Calculated properties

crystal; symmetry; case; functional; result
FeF₄; #43; gap: HSE06, wavelength: 193, thickness: 500; r2SCAN+U with independent particles and HSE06's gap; "variation of the optical absorption onset with polarisation 0.32 eV; α at λ = 193 nm 129.84 per μm; theoretical maximum solar cell efficiency for a film 500 nm thick 1.2 %; ε∞ (IPA) 3.26; V-number 15.6"
HgZn3Si4As8; P-4; gap: own, wavelength: 589, thickness: 500; r2SCAN with independent particles and r2SCANh's gap; "variation of the optical absorption onset with polarisation 0.11 eV; α at λ = 589 nm 2.31 per μm; theoretical maximum solar cell efficiency for a film 500 nm thick 22.4 %; ε∞ (IPA) 10.78"
Mg3P2; P-3m1; -; r2SCAN with independent particles and G0W0's gap; "variation of the optical absorption onset with polarisation 0.50 eV; ε∞ (IPA) 7.62; theoretical maximum solar cell efficiency for a film 500 nm thick 2.2 %; α at λ = 589 nm 0.00 per μm"
MoSnO₄; #88; -; r2SCAN with independent particles and HSE06's gap; "variation of the optical absorption onset with polarisation 0.38 eV; ε∞ (IPA) 6.39; theoretical maximum solar cell efficiency for a film 500 nm thick 8.9 %; α at λ = 589 nm 0.00 per μm"
ordered GaGeTe₀.₅Se₀.₅; #160; -; r2SCAN+D4 with independent particles and HSE06's gap; "variation of the optical absorption onset with polarisation 0.45 eV; theoretical maximum solar cell efficiency for a film 500 nm thick 25.7 %; ε∞ (IPA) 10.02; α at λ = 589 nm 5.59 per μm"
CuO; #15; gap: own, wavelength: 589, thickness: 30; r2SCAN+U with independent particles and r2SCAN+U's gap; "variation of the optical absorption onset with polarisation 0.09 eV; α at λ = 589 nm 16.76 per μm; theoretical maximum solar cell efficiency for a film 30 nm thick 13.5 %; ε∞ (IPA) 7.42"
ordered Ga₀.₅Al₁.₅Te₃; #1; -; r2SCAN+rVV10 with independent particles and HSE06's gap; "variation of the optical absorption onset with polarisation 0.97 eV; ε∞ (IPA) 7.67; theoretical maximum solar cell efficiency for a film 500 nm thick 18.9 %; α at λ = 589 nm 0.93 per μm"
Li₂ZnAl₂C₅N₁₀; #21; gap: own, wavelength: 266, thickness: 500; r2SCAN with independent particles and B3LYP's gap; "variation of the optical absorption onset with polarisation 0.16 eV; α at λ = 266 nm 0.00 per μm; theoretical maximum solar cell efficiency for a film 500 nm thick 0.0 %; ε∞ (IPA) 3.00; V-number 41.1"